DFT results

Calculations on VNbCN in P3m1, no. 156 ((11-20) plane strained biaxially by +1.5%) with PW91 yield a density of states N(E) averaged over approximately E_F ± 0.2 eV of 0.530 states/eV per atom and a ⟨v_F⟩ of 3.342 10⁵ m/s.
Calculations on TiMoN2 in P-6m2, no. 187 (+2% biaxial strain in (0001), no Poisson relaxation) with DFT (PBE) yield a density of states N(E) averaged over approximately E_F ± 0.2 eV of 0.372 states/eV per atom and a ⟨v_F⟩ of 1.969 10⁵ m/s.
Calculations on La2RuGaO6 in P4/mmm, no. 123 (at a pressure of 3 GPa) with DFT (PBEsol) yield a magnetic moment of 0.04 μB per atom.
Calculations on VSnS4 in P2/m with DFT-LDA yield a magnetic moment of 0.10 μB per atom.
With r2SCAN meta-GGA, we obtain for YScIn2N4 in R-3m, no. 166 (uniaxially strained by -4.5% along [11-20]) a wavenumber of the lowest-lying optical phonon at the Brillouin zone centre (negative if imaginary) of 78.31 cm⁻¹, a mean high-frequency relative permittivity of 7.940 and a zero-frequency electronic refractive index (directional average) of 2.818.
With DFT (PBEsol), we obtain for ordered Cd0.6Hg0.2Zn0.2Se in Cm, no. 8 a shear modulus (VRH average) of 17.09 GPa, a Young's modulus E in the Hill approximation of 46.35 GPa, a Voigt-Reuss-Hill Poisson ratio ν_VRH of 0.356, a longitudinal acoustic velocity (polycrystalline average) of 3.531 km s⁻¹ and a S-wave velocity of the polycrystalline material of 1.669 km s⁻¹.
Calculations on W2MoSi6 in C222 (+1.2% biaxial strain in the (100) plane) with PET-OMAD-S (machine-learned potential) yield a mean atomic volume of 13.5 Å3/atom.
Calculations on FeCo2CSn in P4/mmm (+1.12% shear strain between [001] and [110]) with SevenNet-0 (machine-learned potential) yield an E_strain of 0.092 meV per atom and a τ of 0.229 GPa.
Calculations on LuGa2AlO6 in Cm, no. 8 with DFT (PBE) (remark: doubtful) yield a cell length a of 12.78 Å.
With LAK, we obtain for NaTiO2 in R3m, no. 160 a density of states N(E) averaged over approximately E_F ± 0.2 eV of 0.491 states/eV per atom and a ⟨v_F⟩ of 3.144 10⁵ m/s.
Calculations on TaNbN2 in P-3m1 with DFT (PBE) yield a B_0 of 317 GPa.
With PBE+D3(BJ), we obtain for ordered In0.25Ga0.75Te0.25Se0.75 in P3m1, no. 156 a directionally averaged hole effective mass (harmonic mean) of 0.135 m0, a shear modulus (VRH average) of 17.00 GPa, a Young's modulus E in the Hill approximation of 42.53 GPa, a C11 of 77.19 GPa and a C12 of 21.06 GPa.
With DFT (PBE), we obtain for GeSi2O6 in C2, no. 5 (remark: without LO-TO splitting) a highest-frequency Γ mode without LO–TO splitting of 1084 cm⁻¹.
Calculations on HfZr2TiO8 in Cmm2 (-4.5% biaxial strain in the (001) plane, other dimensions held) with HSE06 hybrid DFT yield a calculated smallest direct gap of 4.665 eV.
Calculations on PbSn in I-4m2, no. 119 (at a pressure of 4 GPa) with DFT (PBE) yield a density of states N(E) averaged over approximately E_F ± 0.2 eV of 0.523 states/eV per atom and a ⟨v_F⟩ of 12.36 10⁵ m/s.
Calculations on SnO in Pbcm with HSE06@PBE yield a calculated E_g of 2.41 eV. When SnO (P4/nmm) is measured, the band gap is 0.7 eV (indirect, optical absorption).
With DFT (PBEsol), we obtain for ordered Al0.5In0.5GaO3 in P-3m1, no. 164 a directionally averaged hole effective mass (harmonic mean) of 1.626 m0.
With PBE+U, we obtain for Li2NiMn3O8 in R-3m, no. 166 an E_form of -1.95 eV atom⁻¹.
With EAM (force field), we obtain for 4H hexagonal Ag ([0001]–[11-20] shear strain: +3%) an E_strain of 1.121 meV per atom and a τ of 0.693 GPa.
With DFT (PBE), we obtain for BaSrHfGeO6 in F-43m, no. 216 (remark: doubtful: it includes the strain energy of another functional's geometry) an E_form of -2.73 eV atom⁻¹.
Calculations on In2Au2O3Te3 in C2 with DFT (PBEsol) yield a mean atomic volume of 21.3 Å3/atom.
Calculations on ordered Al2BiAs0.5Sb0.5 in P-42m, no. 111 with DFT-LDA yield an average electron effective mass of 0.04 m0.
Calculations on sphalerite (ZnS) with PET-OMat-S (machine-learned potential) yield an E − E(R3m) of -0.62 meV per atom.
With PET-OMAD-S (machine-learned potential), we obtain for AlIn5As6 in Cm, no. 8 (uniaxially strained by -1% along [010]) a mean atomic volume of 27.2 Å3/atom.
Calculations on GaAl2As3 in P3m1, no. 156 with DFT (PBEsol) yield a wavenumber of the lowest-lying optical phonon at the Brillouin zone centre (negative if imaginary) of 58.39 cm⁻¹.
With r2SCAN meta-GGA, we obtain for Nb2VN3 in C2/m, no. 12 a mean atomic volume of 10.0 Å3/atom.
Calculations on Bi4PO4Br in C2/m with DFT (PBE) yield an average nearest-neighbor distance at the 4-coordinate P site of 2.902 Å.
Calculations on ordered InP0.125As0.875 in Pm, no. 6 with DFT (PBEsol) yield a calculated E_g of 0.00 eV.
With DFT-LDA, we obtain for ordered In0.75Ga0.25Sb0.25As0.75 in R3m, no. 160 ((0001) plane strained biaxially by +0.5%) a calculated E_g of 0.00 eV.
With DFT (PBE), we obtain for MgPb4Se3Te2 in Cm, no. 8 a smallest first-neighbour distance of tellurium of 3.021 Å and a longest Te–neighbour distance in the first coordination sphere of 3.428 Å.
With mBJ, we obtain for grattarolaite (Fe3PO7) (+2.4% biaxial strain in (0001), no Poisson relaxation) (remark: not the ground state) a magnetic moment of 1.36 μB per atom.
Calculations on stishovite (SiO2) in P42/mnm, no. 136 with PBE+D3(BJ) (remark: doubtful: it includes the strain energy of another functional's geometry) yield an E_form of -2.72 eV atom⁻¹. As measured, SiO2 (P42/mnm) has a formation enthalpy of -874.4 kJ/mol (stishovite, 298 K).